Simulation summary

Task: estimate the PBEsol result for CsBaBr3 (Pnma).
Answer: electron effective mass 0.34 m_0

Q: What does PBE give for Tl2SnCl6 (thallium hexachlorostannate) (Fm-3m) ((110) in-plane biaxial strain of +1.6%)?
A: The electron effective mass is 0.58 m_0.

Q: What does revTPSS give for B1 rubidium bromide (P = 1 GPa)?
A: The electron effective mass is 0.38 m_0.

Q: What does GLLB-SC give for PbZnTe2 (P3m1)?
A: The electron effective mass is 0.33 m_0.

Q: What does LDA give for GeSi2N4 (Pm) (-3.6% (100) biaxial strain, out-of-plane dimension fixed) (remark: doubtful)?
A: The electron effective mass is 0.45 m_0.

Q: What does r2SCAN+D3(BJ) give for InGaAl2N4 (P-42m) (+2.25% shear deformation between [110] and [001])?
A: The electron effective mass is 0.23 m_0.

Q: What does r2SCAN give for ordered Hf0.75Ti0.25O2 (Cmmm)?
A: The electron effective mass is 1.53 m_0.

Task: estimate the PBEsol result for Zn6SeS2Te3 (P31m).
Answer: electron effective mass 0.11 m_0